{"compound": "clean W(110) compared with amorphous SiO2 with an OH density of 4.1 nm⁻²", "system": "initial uptake of HfI4 after the inhibitor acetic acid (100 Pa; a full layer wherever it stays), precursor pressure of 10 Pa", "method": "transition-state theory on rev-vdW-DF2//r²SCAN+rVV10 (no better than guessing on published processes)", "remark": "this method missed its lab check on sticking probabilities; first steps on ideal surfaces, not a film's selectivity; one patch of a glass that a learned potential made; the reference surface relaxed to a lower form; the slab has a lower form; this approach missed its lab check on selectivity; uptake on SiO2 may be too high; uptake on W(110) may be too low", "decadic logarithm of the uptake rate ratio r(W(110))/r(SiO2) at 150 °C": -52.5}